Relaxed structures from a DFT study of these cases:
- the reaction Zn(acnac)* + F* + Hacnac(g) → Zn(acnac)2* + HF(g) (acnac = 4-iminopent-2-en-2-olate) at a top Zn atom (originally bonded to 5 F) on ZnF2(110)
- the reaction Zn(acnac)2* → Zn vacancy + Zn(acnac)2(g) (acnac = 4-iminopent-2-en-2-olate) at a top Zn atom (originally bonded to 5 F) on ZnF2(110)
- the reaction Zn* + 2 F* → Zn vacancy + ZnF2(g) at a top Zn atom (originally bonded to 5 F) on ZnF2(110)
- the reaction Zn* + 2 F* + 2 Hacnac(g) → Zn vacancy + Zn(acnac)2(g) + 2 HF(g) (acnac = 4-iminopent-2-en-2-olate) at a top Zn atom (originally bonded to 5 F) on ZnF2(110)
- the vacancy left by removing a top Zn atom (originally bonded to 5 F) and 2 F on ZnF2(110)
- the etch reaction ZnF2(s) + 2 Hacnac(g) → Zn(acnac)2(g) + 2 HF(g) (acnac = 4-iminopent-2-en-2-olate) of bulk ZnF2 (P42/mnm)
- a top Zn atom (originally bonded to 5 F) carrying 1 acnac (the surface has 1 F fewer; acnac = 4-iminopent-2-en-2-olate) on ZnF2(110)
- a top Zn atom (originally bonded to 5 F) carrying 2 acnac (the surface has 2 F fewer; acnac = 4-iminopent-2-en-2-olate) on ZnF2(110)

They can include metastable forms and reference structures, such as a clean host or a free molecule. Learned potentials proposed many of the starting structures, and made any amorphous part.

A slab (C10F94H16N2O2Zn48), relaxed in r2SCAN+rVV10 with the first 40 atoms held:
172
Lattice="13.2354 0 0 6.6177 12.4841 0 0 0 30" pbc="T T F"
F 0.038 0 6
F 6.654 0 6
F 6.655 3.121 6
F 13.273 3.121 6
F 6.655 6.242 6
F 13.272 6.242 6
F 6.656 9.364 6
F 13.272 9.363 6
F 4.474 1.561 6.997
F 11.092 1.561 6.997
F 4.474 4.682 6.997
F 11.091 4.682 6.997
F 4.474 7.803 6.997
F 11.091 7.803 6.997
F 11.091 10.924 6.997
F 17.709 10.924 6.997
Zn 6.56 1.561 7.133
Zn 13.178 1.561 7.133
Zn 6.56 4.682 7.133
Zn 13.178 4.682 7.133
Zn 6.56 7.803 7.133
Zn 13.178 7.803 7.133
Zn 6.56 10.924 7.133
Zn 13.178 10.924 7.133
F 2.024 1.561 7.246
F 8.642 1.561 7.245
F 8.642 4.682 7.246
F 15.259 4.682 7.246
F 8.642 7.803 7.246
F 15.259 7.803 7.245
F 8.642 10.924 7.246
F 15.259 10.924 7.246
Zn 3.267 0 7.312
Zn 9.885 0 7.311
Zn 3.267 3.121 7.311
Zn 9.884 3.121 7.311
Zn 9.884 6.242 7.312
Zn 16.502 6.242 7.311
Zn 9.884 9.363 7.312
Zn 16.502 9.363 7.311
F 6.449 3.148 8.54
F 13.072 3.128 8.544
F 13.076 6.246 8.546
F 6.451 9.344 8.538
F 13.063 9.358 8.545
F 13.076 12.479 8.545
F 19.698 12.479 8.545
F 6.466 6.244 8.562
F 10.034 0.047 9.254
F 3.448 3.134 9.255
F 9.978 3.181 9.299
F 3.46 6.243 9.262
F 9.963 6.225 9.318
F 9.984 9.324 9.308
F 16.689 9.355 9.254
F 10.025 12.427 9.259
F 7.931 1.548 10.395
F 1.33 1.579 10.377
F 14.583 4.684 10.386
F 14.583 7.804 10.381
F 7.946 10.938 10.409
F 14.56 10.904 10.385
Zn 13.244 0.024 10.54
Zn 3.308 1.543 10.499
Zn 6.615 3.087 10.493
Zn 13.228 3.135 10.533
Zn 3.32 4.678 10.55
Zn 6.621 6.246 10.543
Zn 13.245 6.243 10.529
F 7.909 7.796 10.537
Zn 16.558 7.805 10.545
Zn 6.623 9.396 10.488
Zn 13.24 9.351 10.531
Zn 16.549 10.939 10.499
Zn 13.241 12.464 10.543
F 5.29 1.526 10.598
Zn 9.924 1.624 10.615
F 7.901 4.693 10.588
Zn 9.925 10.869 10.642
F 18.539 10.944 10.636
F 11.923 1.576 10.66
F 5.318 4.704 10.736
Zn 9.926 4.685 10.749
F 11.925 4.698 10.675
F 5.321 7.799 10.737
Zn 9.933 7.787 10.66
F 11.927 7.801 10.685
F 11.913 10.896 10.685
F 3.188 0.035 11.807
F 3.287 3.118 11.841
F 16.479 6.245 11.844
F 16.493 9.362 11.833
F 16.406 12.453 11.779
F 9.801 3.091 11.962
F 9.774 6.294 11.974
F 9.769 9.337 12.005
F 0.178 0.038 12.538
F 6.634 2.949 12.474
F 13.528 3.123 12.505
F 13.534 6.261 12.498
F 13.486 9.352 12.52
F 6.788 9.5 12.473
F 13.406 12.461 12.542
F 6.68 6.283 12.73
F 11.318 4.623 13.519
Zn 9.977 0.012 13.711
F 11.258 1.495 13.676
Zn 6.715 4.505 13.669
F 11.256 7.775 13.68
Zn 6.744 8.004 13.711
F 11.263 11.034 13.665
Zn 3.352 0.023 13.75
Zn 3.384 3.126 13.787
F 8.654 4.699 13.824
Zn 3.346 6.254 13.781
Zn 16.638 9.376 13.778
F 17.851 10.941 13.81
F 4.617 1.587 13.948
Zn 13.273 1.598 13.93
Zn 13.301 4.675 13.884
F 4.68 7.759 13.924
Zn 13.297 7.808 13.894
Zn 13.304 10.913 13.91
Zn 6.697 1.486 14.026
F 8.702 1.453 14.008
F 4.69 4.744 13.954
Zn 10.092 6.193 14.015
Zn 10.017 9.352 14.039
Zn 6.683 11.048 13.988
F 8.703 11.024 14.021
F 2.154 1.58 14.103
F 15.449 4.676 14.116
F 15.441 7.838 14.132
F 15.399 10.909 14.12
Zn 10.036 3.192 14.151
O 8.598 7.75 14.61
F 13.316 6.239 15.031
F 6.439 9.41 15.028
F 13.255 3.148 15.076
F 6.637 3.167 15.056
F 13.178 9.357 15.078
F 13.168 0.083 15.169
F 13.161 12.413 15.166
H 6.376 6.591 15.551
O 10.257 5.561 15.83
H 7.754 5.516 15.927
C 8.266 7.579 15.91
N 10.392 9.702 15.928
N 10.086 2.69 16.031
H 9.741 1.739 16.109
H 11.149 10.351 16.12
C 7.285 6.477 16.162
H 11.809 7.471 16.598
C 11.128 5.441 16.764
C 10.885 2.966 17.045
C 8.747 8.296 16.959
C 9.762 9.302 16.985
H 6.96 6.452 17.2
C 11.44 4.221 17.345
C 11.744 6.683 17.344
H 12.073 1.265 17.471
H 12.738 6.483 17.74
C 11.261 1.823 17.949
H 8.335 8.032 17.924
H 10.421 1.138 18.079
H 12.151 4.244 18.161
H 11.112 7.034 18.167
C 10.096 9.877 18.329
H 10.987 10.502 18.285
H 9.256 10.484 18.675
H 11.6 2.16 18.927
H 10.246 9.086 19.065

A slab (C10F94H16N2O2Zn48), relaxed in r2SCAN+rVV10 with the first 40 atoms held:
172
Lattice="13.2354 0 0 6.6177 12.4841 0 0 0 30" pbc="T T F"
F 0.038 0 6
F 6.654 0 6
F 6.655 3.121 6
F 13.273 3.121 6
F 6.655 6.242 6
F 13.272 6.242 6
F 6.656 9.364 6
F 13.272 9.363 6
F 4.474 1.561 6.997
F 11.092 1.561 6.997
F 4.474 4.682 6.997
F 11.091 4.682 6.997
F 4.474 7.803 6.997
F 11.091 7.803 6.997
F 11.091 10.924 6.997
F 17.709 10.924 6.997
Zn 6.56 1.561 7.133
Zn 13.178 1.561 7.133
Zn 6.56 4.682 7.133
Zn 13.178 4.682 7.133
Zn 6.56 7.803 7.133
Zn 13.178 7.803 7.133
Zn 6.56 10.924 7.133
Zn 13.178 10.924 7.133
F 2.024 1.561 7.246
F 8.642 1.561 7.245
F 8.642 4.682 7.246
F 15.259 4.682 7.246
F 8.642 7.803 7.246
F 15.259 7.803 7.245
F 8.642 10.924 7.246
F 15.259 10.924 7.246
Zn 3.267 0 7.312
Zn 9.885 0 7.311
Zn 3.267 3.121 7.311
Zn 9.884 3.121 7.311
Zn 9.884 6.242 7.312
Zn 16.502 6.242 7.311
Zn 9.884 9.363 7.312
Zn 16.502 9.363 7.311
F 6.447 3.144 8.539
F 13.076 3.123 8.544
F 13.083 6.246 8.545
F 6.449 9.347 8.537
F 13.072 9.363 8.546
F 13.076 12.478 8.55
F 19.691 12.481 8.547
F 6.462 6.243 8.562
F 10.037 0.023 9.253
F 3.447 3.13 9.256
F 9.977 3.192 9.293
F 3.457 6.24 9.262
F 9.967 6.244 9.306
F 9.982 9.316 9.315
F 16.677 9.362 9.259
F 10.027 12.425 9.26
F 7.931 1.54 10.38
F 1.33 1.575 10.38
F 14.584 4.683 10.394
F 14.583 7.805 10.389
F 7.941 10.943 10.411
F 14.562 10.91 10.407
Zn 13.242 0.024 10.54
Zn 3.31 1.538 10.5
Zn 9.924 1.602 10.547
Zn 6.62 3.088 10.492
Zn 13.236 3.134 10.535
Zn 13.237 6.242 10.528
Zn 6.62 6.25 10.542
F 7.905 7.799 10.541
Zn 16.555 7.804 10.544
Zn 6.625 9.395 10.488
Zn 13.24 9.353 10.533
Zn 16.549 10.934 10.53
F 5.293 1.528 10.612
Zn 3.322 4.677 10.55
F 7.899 4.693 10.576
Zn 9.923 10.862 10.637
F 18.537 10.946 10.642
Zn 13.236 12.464 10.553
F 11.918 1.579 10.662
F 5.319 4.697 10.739
Zn 9.927 4.73 10.737
F 11.928 4.686 10.654
F 5.314 7.805 10.722
Zn 9.936 7.781 10.704
F 11.936 7.807 10.678
F 11.914 10.901 10.693
F 3.187 0.03 11.81
F 3.286 3.111 11.838
F 16.481 6.242 11.845
F 16.499 9.36 11.843
F 16.415 12.478 11.801
F 9.775 3.066 11.907
F 9.805 6.282 11.968
F 9.756 9.352 12.011
F 0.159 0.051 12.543
F 6.671 2.949 12.477
F 13.521 3.109 12.516
F 13.53 6.254 12.496
F 13.474 9.359 12.528
F 6.772 9.501 12.477
F 13.424 12.469 12.559
F 6.635 6.301 12.71
F 11.344 4.629 13.462
F 11.227 7.747 13.649
Zn 6.708 4.531 13.651
F 8.638 4.801 13.742
Zn 6.723 8.005 13.717
F 11.25 11.019 13.691
Zn 16.556 12.473 13.744
Zn 3.337 0.002 13.753
F 11.232 1.49 13.773
Zn 3.406 3.117 13.781
Zn 16.541 6.25 13.784
Zn 16.65 9.366 13.79
F 17.834 10.951 13.808
F 4.619 1.569 13.944
Zn 13.293 1.605 13.937
Zn 9.987 3.104 13.902
Zn 13.303 4.687 13.898
F 4.665 7.736 13.947
Zn 13.26 7.798 13.877
Zn 13.284 10.901 13.924
Zn 6.686 1.491 14.04
F 4.682 4.745 13.95
Zn 10 9.3 14.047
Zn 6.673 11.048 13.987
F 8.69 11.005 14.03
F 8.712 1.471 14.09
F 2.159 1.578 14.114
F 15.446 4.644 14.105
F 15.43 7.854 14.109
F 15.381 10.888 14.138
Zn 10.158 6.024 14.277
O 8.539 7.777 14.659
F 6.643 3.19 15.04
F 13.461 6.253 15.04
F 6.373 9.421 15.024
F 13.19 3.157 15.088
F 13.124 9.335 15.087
F 13.179 0.089 15.165
F 13.164 12.411 15.172
H 6.371 6.525 15.56
O 9.965 3.827 15.664
C 8.189 7.634 15.947
N 10.36 9.683 15.947
H 7.784 5.547 16.024
N 10.867 6.46 16.047
H 11.181 7.424 16.01
H 11.125 10.326 16.129
C 7.257 6.491 16.211
H 11.422 1.59 16.406
C 10.634 3.534 16.724
H 9.756 1.615 17.012
C 8.641 8.382 16.991
C 9.676 9.363 17.003
C 10.737 2.088 17.101
C 11.367 5.876 17.11
H 6.898 6.484 17.238
C 11.235 4.518 17.481
H 12.243 7.759 17.712
H 13.238 6.334 18.018
C 12.215 6.716 18.029
H 8.214 8.143 17.955
H 11.123 1.95 18.109
C 9.993 9.985 18.33
H 10.866 10.632 18.272
H 11.75 4.214 18.382
H 9.137 10.575 18.667
H 11.851 6.655 19.056
H 10.167 9.213 19.082

A slab (C10F94H16N2O2Zn48), relaxed in r2SCAN+rVV10 with the first 40 atoms held:
172
Lattice="13.2354 0 0 6.6177 12.4841 0 0 0 30" pbc="T T F"
F 0.038 0 6
F 6.654 0 6
F 6.655 3.121 6
F 13.273 3.121 6
F 6.655 6.242 6
F 13.272 6.242 6
F 6.656 9.364 6
F 13.272 9.363 6
F 4.474 1.561 6.997
F 11.092 1.561 6.997
F 4.474 4.682 6.997
F 11.091 4.682 6.997
F 4.474 7.803 6.997
F 11.091 7.803 6.997
F 11.091 10.924 6.997
F 17.709 10.924 6.997
Zn 6.56 1.561 7.133
Zn 13.178 1.561 7.133
Zn 6.56 4.682 7.133
Zn 13.178 4.682 7.133
Zn 6.56 7.803 7.133
Zn 13.178 7.803 7.133
Zn 6.56 10.924 7.133
Zn 13.178 10.924 7.133
F 2.024 1.561 7.246
F 8.642 1.561 7.245
F 8.642 4.682 7.246
F 15.259 4.682 7.246
F 8.642 7.803 7.246
F 15.259 7.803 7.245
F 8.642 10.924 7.246
F 15.259 10.924 7.246
Zn 3.267 0 7.312
Zn 9.885 0 7.311
Zn 3.267 3.121 7.311
Zn 9.884 3.121 7.311
Zn 9.884 6.242 7.312
Zn 16.502 6.242 7.311
Zn 9.884 9.363 7.312
Zn 16.502 9.363 7.311
F 6.454 3.118 8.55
F 13.109 3.122 8.548
F 13.1 6.262 8.544
F 13.072 12.459 8.533
F 19.701 12.461 8.534
F 6.458 6.265 8.552
F 6.448 9.371 8.552
F 13.09 9.372 8.551
F 3.36 3.162 9.291
F 9.994 3.169 9.275
F 3.354 6.22 9.304
F 10.008 6.257 9.262
F 9.997 9.326 9.29
F 16.62 9.347 9.271
F 10.003 12.459 9.262
F 16.62 12.478 9.265
F 1.314 1.561 10.429
F 7.939 1.558 10.401
F 7.92 4.667 10.433
Zn 6.608 0.024 10.488
Zn 13.234 0.014 10.488
Zn 9.919 1.597 10.545
Zn 13.223 3.118 10.55
F 14.556 4.685 10.528
Zn 6.619 6.224 10.526
Zn 13.198 6.231 10.503
F 7.896 7.847 10.526
F 14.536 7.824 10.529
Zn 6.582 9.356 10.539
Zn 13.233 9.369 10.535
F 7.906 10.889 10.536
Zn 9.925 10.881 10.547
F 14.54 10.913 10.498
Zn 16.543 10.93 10.535
F 11.904 1.545 10.581
Zn 3.303 1.596 10.566
F 5.29 1.552 10.604
Zn 6.599 3.127 10.558
F 11.918 4.662 10.61
Zn 16.536 7.769 10.582
Zn 3.297 4.683 10.749
F 5.277 4.689 10.651
Zn 9.91 4.732 10.693
Zn 9.916 7.748 10.652
F 5.296 7.816 10.703
F 11.94 7.857 10.698
F 11.935 10.913 10.727
F 18.538 10.914 10.691
F 16.476 9.389 11.834
F 9.831 12.455 11.779
F 3.28 3.062 11.95
F 9.873 3.08 11.878
F 9.873 6.266 11.883
F 9.86 9.358 11.913
F 16.491 12.473 11.857
F 16.491 6.328 11.981
F 0.061 0.072 12.483
F 6.798 0.092 12.478
F 6.723 3.062 12.547
F 6.752 6.189 12.509
F 13.237 6.219 12.483
F 13.263 3.033 12.554
F 6.591 9.384 12.729
F 13.373 9.41 12.713
F 4.64 4.711 13.739
F 15.258 4.656 13.74
Zn 6.693 11.042 13.746
Zn 13.241 11.069 13.732
Zn 9.961 12.479 13.715
Zn 9.97 0.005 13.807
F 4.624 1.466 13.844
Zn 6.706 7.638 13.816
Zn 13.203 7.687 13.791
Zn 16.562 9.367 13.764
Zn 9.942 3.182 13.859
Zn 13.237 4.65 13.895
Zn 9.935 9.292 13.875
F 11.226 10.964 13.897
F 2.091 1.465 13.998
F 11.229 1.511 14.01
Zn 6.681 1.58 13.97
Zn 13.278 1.555 13.976
Zn 3.4 3.16 14.026
Zn 6.671 4.62 14.028
Zn 16.517 6.233 14.027
F 4.624 7.911 14.034
F 17.84 10.9 14.014
F 8.699 10.965 14.02
F 8.738 1.505 14.12
F 15.255 7.929 14.068
F 15.316 10.912 14.089
F 8.586 4.444 14.191
F 11.356 4.394 14.168
F 11.509 8.373 14.421
F 8.383 8.355 14.463
F 6.486 6.259 15.121
F 13.365 6.267 15.057
F 6.599 12.391 15.09
F 13.234 12.404 15.089
F 6.421 3.041 15.186
F 13.557 3.087 15.173
O 3.192 5.751 15.938
H 3.185 1.932 16.148
N 3.322 2.94 16.087
H 4.659 7.796 16.487
Zn 14.837 3.663 16.709
H 5.371 1.406 16.845
C 4.161 5.749 16.767
C 4.346 3.268 16.937
H 10.987 5.638 16.938
H 13.606 5.866 17.125
C 4.725 4.561 17.259
C 4.647 7.064 17.293
N 13.638 4.912 17.461
C 5.03 2.119 17.6
H 12.651 0.041 17.72
H 5.637 6.991 17.735
O 14.297 2.099 17.78
C 12.473 4.476 17.904
H 5.553 4.661 17.946
C 11.341 5.461 17.958
H 3.939 7.41 18.053
C 13.088 2.054 18.197
H 5.885 2.436 18.19
H 4.314 1.606 18.251
C 12.213 3.141 18.277
H 11.679 6.418 18.357
C 12.606 0.689 18.599
H 11.216 2.933 18.64
H 10.507 5.098 18.554
H 11.593 0.698 18.997
H 13.287 0.269 19.342

A slab (C10F94H16N2O2Zn48), relaxed in r2SCAN+rVV10 with the first 40 atoms held:
172
Lattice="13.2354 0 0 6.6177 12.4841 0 0 0 30" pbc="T T F"
F 0.038 0 6
F 6.654 0 6
F 6.655 3.121 6
F 13.273 3.121 6
F 6.655 6.242 6
F 13.272 6.242 6
F 6.656 9.364 6
F 13.272 9.363 6
F 4.474 1.561 6.997
F 11.092 1.561 6.997
F 4.474 4.682 6.997
F 11.091 4.682 6.997
F 4.474 7.803 6.997
F 11.091 7.803 6.997
F 11.091 10.924 6.997
F 17.709 10.924 6.997
Zn 6.56 1.561 7.133
Zn 13.178 1.561 7.133
Zn 6.56 4.682 7.133
Zn 13.178 4.682 7.133
Zn 6.56 7.803 7.133
Zn 13.178 7.803 7.133
Zn 6.56 10.924 7.133
Zn 13.178 10.924 7.133
F 2.024 1.561 7.246
F 8.642 1.561 7.245
F 8.642 4.682 7.246
F 15.259 4.682 7.246
F 8.642 7.803 7.246
F 15.259 7.803 7.245
F 8.642 10.924 7.246
F 15.259 10.924 7.246
Zn 3.267 0 7.312
Zn 9.885 0 7.311
Zn 3.267 3.121 7.311
Zn 9.884 3.121 7.311
Zn 9.884 6.242 7.312
Zn 16.502 6.242 7.311
Zn 9.884 9.363 7.312
Zn 16.502 9.363 7.311
F 6.456 3.137 8.544
F 13.078 6.246 8.546
F 13.067 9.361 8.549
F 13.083 3.119 8.551
F 6.463 6.239 8.562
F 6.467 9.357 8.569
F 13.069 12.482 8.552
F 19.698 12.474 8.557
F 10.047 0.039 9.258
F 3.425 3.124 9.258
F 9.988 3.17 9.296
F 9.991 6.191 9.307
F 3.432 6.251 9.259
F 10.014 9.336 9.269
F 16.67 9.371 9.254
F 10.014 12.468 9.258
F 7.922 1.549 10.422
F 1.334 1.555 10.41
F 14.576 4.68 10.399
F 14.57 7.815 10.397
F 14.553 10.919 10.401
Zn 13.229 0.005 10.55
Zn 3.308 1.56 10.54
Zn 6.622 3.107 10.507
Zn 13.232 3.122 10.543
Zn 3.318 4.683 10.534
Zn 13.243 6.242 10.526
F 7.93 7.797 10.463
Zn 16.55 7.815 10.539
Zn 13.24 9.365 10.541
F 7.934 10.921 10.457
Zn 9.924 10.913 10.542
Zn 16.552 10.94 10.509
F 5.287 1.544 10.627
Zn 9.922 1.622 10.61
F 7.924 4.694 10.563
Zn 6.62 6.253 10.554
Zn 9.937 7.763 10.569
Zn 6.631 9.36 10.581
Zn 13.234 12.475 10.557
F 11.927 1.563 10.674
F 5.305 4.696 10.69
F 11.93 4.691 10.674
F 5.3 7.811 10.7
F 11.93 7.808 10.68
F 11.908 10.91 10.674
F 18.545 10.907 10.709
Zn 9.932 4.67 10.777
F 3.237 0.011 11.836
F 16.456 6.247 11.831
F 9.784 9.366 11.842
F 16.438 9.368 11.832
F 16.399 12.456 11.786
F 3.268 3.134 11.851
F 9.808 3.075 11.957
F 9.822 6.334 11.972
F 6.64 3.035 12.499
F 13.538 3.097 12.517
F 13.511 6.274 12.5
F 13.431 9.398 12.549
F 6.689 6.293 12.615
F 6.82 9.305 12.624
F 6.798 12.482 12.551
F 13.327 12.454 12.57
F 11.334 4.598 13.463
Zn 9.961 0.03 13.716
F 11.25 1.503 13.724
Zn 6.785 4.627 13.706
F 11.234 7.866 13.726
Zn 3.346 0.053 13.778
Zn 3.383 3.155 13.791
F 8.736 4.731 13.795
Zn 16.52 6.275 13.76
Zn 9.934 9.407 13.768
Zn 16.582 9.395 13.775
F 17.822 10.947 13.792
F 4.609 1.6 13.948
Zn 13.296 4.662 13.876
F 4.566 7.804 13.915
Zn 13.287 7.827 13.893
F 11.186 10.959 13.886
F 8.695 1.482 13.997
Zn 6.695 1.554 14.001
Zn 13.267 1.574 13.953
F 4.636 4.764 13.95
Zn 10.171 6.197 13.989
Zn 13.282 10.937 13.994
Zn 6.646 10.977 13.971
F 2.151 1.603 14.127
F 15.404 4.689 14.134
F 15.36 7.848 14.13
Zn 6.657 7.851 14.078
F 8.713 11.018 14.062
Zn 10.061 3.213 14.214
F 15.371 10.93 14.152
O 8.769 8.062 14.687
F 13.226 6.24 15.016
F 13.188 3.144 15.084
F 6.626 3.228 15.055
F 13.121 9.353 15.117
F 6.557 0.004 15.166
F 13.199 0.039 15.151
F 6.421 9.472 15.177
N 6.582 6.332 15.411
H 5.783 5.706 15.479
O 10.323 5.466 15.76
C 8.847 8.169 16.013
H 9.636 1.725 16.142
N 10.006 2.668 16.084
H 10.684 9.302 16.068
H 9.175 10.228 16.29
C 9.686 9.289 16.528
C 7.237 6.34 16.555
H 11.838 7.392 16.579
C 11.069 5.4 16.798
C 8.215 7.316 16.872
C 10.701 2.956 17.168
H 5.966 4.843 17.443
C 11.667 6.658 17.362
C 11.259 4.208 17.484
H 7.695 4.507 17.452
C 6.947 5.297 17.583
H 9.824 9.24 17.605
H 11.777 1.237 17.788
H 12.613 6.453 17.859
H 8.482 7.397 17.916
C 10.936 1.838 18.148
H 10.981 7.08 18.102
H 10.064 1.185 18.21
H 11.868 4.252 18.377
H 7.042 5.687 18.595
H 11.178 2.204 19.144
